Simulation summary

Task: estimate the evGW0 result for Mg$_{6}$Se$_{5}$S (C2/m).
Answer: calculated band gap 3.79 eV